Compound; Space group; System; Theory; Remark; Result
rhombohedral Ca2AuN; #160; -; PET-MAD-S 1.6 (machine-learned potential); -; wavenumber of the lowest-lying optical phonon at the Brillouin zone centre (negative if imaginary) 82.58 cm⁻¹
rhombohedral K2MgC2O6; #166; -; GGA-PBEsol; -; wavenumber of the lowest-lying optical phonon at the Brillouin zone centre (negative if imaginary) 70.45 cm⁻¹
TiZr2Zn3; P4/mmm; -; PET-OMat-S (machine-learned potential); -; wavenumber of the lowest-lying optical phonon at the Brillouin zone centre (negative if imaginary) 101.6 cm⁻¹
tetragonal ScCoFeGe2; #119; (001) biaxial strain, ε = -1.5%; MACE-MPA-0 (machine-learned potential); without LO-TO splitting; highest-frequency Γ mode without LO–TO splitting 266 cm⁻¹